First-principles data

[HSE06-D3(BJ)//r²SCAN+rVV10] dehydrated surface of amorphous SiO₂ bearing strained, exposed Si centers and 1.4 free OH groups per square nanometer, reaction O-H* + Ru(tmm)(CO)3 → O-Ru(CO)3(tmm·H)* (Ru(tmm)(CO)3 = tricarbonyl(trimethylenemethane)ruthenium) at a full inhibitor layer of aniline (bound by aniline → C6H6N* + H*; 1.4 per nm²), lateral cell area: 1.45 nm² (remark: not checked against measurements; a higher saddle may lie on the way; an unconfirmed saddle; one patch of a glass that a learned potential made; the slab has a lower form): energy of the transition state with respect to the separated reactants = 0.55 eV, barrier height measured from the adsorbed state = 1.29 eV, shift of the transition-state energy by the inhibitor, inhibited less uninhibited surface, each at its best site = 0.36 eV